At the DFT (r2SCAN) level, Mn diffusion within the Σ5 symmetric tilt grain boundary with (310) boundary plane and [001] tilt axis in fcc Rh (remark: this method missed its lab check) shows an excess energy of Mn on a substitutional site over the most favorable Mn configuration there of 0.00 eV, a ΔE(Mn_Rh–V_Rh) vs. the lowest-energy Mn configuration there of 1.29 eV and a Mn interstitial(cy) energy relative to the Mn ground-state configuration there of 0.84 eV.